Calculated properties

Compound, Symmetry, Method, Remark, Result
Cr4SnS8, F-43m, MACE-MPA-0 (machine-learned potential), -, VRH shear modulus G 20.71 GPa; aggregate Young's modulus Y (VRH) 54.28 GPa; elastic modulus C11 65.89 GPa; elastic modulus C12 38.77 GPa; elastic modulus C44 27.50 GPa; Poisson's ratio ν_H in the Hill approximation 0.311
RhPd₂Pt₆, Immm, PET-OMat-S (machine-learned potential), -, VRH shear modulus G 50.17 GPa; aggregate Young's modulus Y (VRH) 139.9 GPa; maximum zone-centre vibrational frequency of the computational cell 182.6 cm-1; mixing energy relative to RhPt₈ and RhPd₈ in the I4/mmm structure -22.07 meV per atom; Poisson's ratio ν_H in the Hill approximation 0.394; longitudinal wave velocity of the polycrystalline aggregate 4.013 km s⁻¹
BiSb₃Se₂Te₄, Pm, PET-OMAD-S+D3(BJ) (machine-learned potential), -, VRH shear modulus G 20.72 GPa; aggregate Young's modulus Y (VRH) 54.19 GPa; maximum zone-centre vibrational frequency of the computational cell 172.1 cm-1; mixing energy relative to Sb₂SeTe₂ and Bi₂SeTe₂ in the R-3m structure 0.133 meV per atom; Poisson's ratio ν_H in the Hill approximation 0.308
Ti₅NbTa₂C₆, Amm2, PET-OMAD-S (machine-learned potential), -, VRH shear modulus G 129.1 GPa; aggregate Young's modulus Y (VRH) 324.6 GPa; maximum zone-centre vibrational frequency of the computational cell 699.4 cm-1; mixing energy relative to Ti₃TaC₃ and Nb₃TaC₃ in the Cmcm structure -9.828 meV per atom; Poisson's ratio ν_H in the Hill approximation 0.257; longitudinal wave velocity of the polycrystalline aggregate 7.087 km s⁻¹
ordered Bi₂Te₂Se₀.₅S₀.₅, P2/m, rev-vdW-DF2, -, VRH shear modulus G 19.83 GPa; aggregate Young's modulus Y (VRH) 49.39 GPa; maximum zone-centre vibrational frequency of the computational cell 174.0 cm-1; mixing energy relative to Bi₂Te₂Se and Bi₂Te₂S in the R-3m structure 2.290 meV per atom; Poisson's ratio ν_H in the Hill approximation 0.245
Zr8Si, I4/mmm, PET-OMat-S (machine-learned potential), -, VRH shear modulus G 32.66 GPa; aggregate Young's modulus Y (VRH) 87.86 GPa; elastic modulus C11 135.9 GPa; elastic modulus C12 73.23 GPa; elastic modulus C13 80.87 GPa; elastic modulus C33 111.6 GPa
half-Heusler ZrNiGe, F-43m, MACE-MPA-0+D3(BJ) (machine-learned potential), -, VRH shear modulus G 76.62 GPa; aggregate Young's modulus Y (VRH) 198.7 GPa; elastic modulus C11 257.6 GPa; elastic modulus C12 115.5 GPa; elastic modulus C44 80.58 GPa; Poisson's ratio ν_H in the Hill approximation 0.297
RuIrCu₃Al₅, Cm, MACE-MPA-0 (machine-learned potential), -, VRH shear modulus G 61.34 GPa; aggregate Young's modulus Y (VRH) 157.3 GPa; maximum zone-centre vibrational frequency of the computational cell 343.9 cm-1; mixing energy relative to Ir₂Cu₃Al₅ and Ru₂Cu₃Al₅ in the C2/m structure 0.875 meV per atom; Poisson's ratio ν_H in the Hill approximation 0.282; longitudinal wave velocity of the polycrystalline aggregate 5.342 km s⁻¹
Ti₃Fe₅RuGe₃, Imm2, BEEF-vdW, -, VRH shear modulus G 124.0 GPa; aggregate Young's modulus Y (VRH) 310.9 GPa; maximum zone-centre vibrational frequency of the computational cell 312.9 cm-1; Poisson's ratio ν_H in the Hill approximation 0.253; longitudinal wave velocity of the polycrystalline aggregate 6.762 km s⁻¹; v_t (polycrystal) 3.888 km s⁻¹
BaO₄, C2/c, SevenNet-0 (machine-learned potential), doubtful: it relaxed to a cell whose proportions differ from the given one's by over 8%, VRH shear modulus G 14.11 GPa; aggregate Young's modulus Y (VRH) 38.04 GPa; Poisson's ratio ν_H in the Hill approximation 0.348; longitudinal wave velocity of the polycrystalline aggregate 3.735 km s⁻¹; v_t (polycrystal) 1.805 km s⁻¹; θ_D from elastic constants 242.6 K
Fe₂Pt₄Ni₃, C2/m, EAM (force field), -, VRH shear modulus G 50.74 GPa; aggregate Young's modulus Y (VRH) 140.6 GPa; Poisson's ratio ν_H in the Hill approximation 0.385; longitudinal wave velocity of the polycrystalline aggregate 4.137 km s⁻¹; v_t (polycrystal) 1.788 km s⁻¹; θ_D from elastic constants 259.7 K
MnPd₂O₆, P-31m, rev-vdW-DF2, -, VRH shear modulus G 44.27 GPa; aggregate Young's modulus Y (VRH) 109.6 GPa; elastic modulus C11 311.4 GPa; elastic modulus C12 79.56 GPa; elastic modulus C13 22.72 GPa; elastic modulus C33 39.22 GPa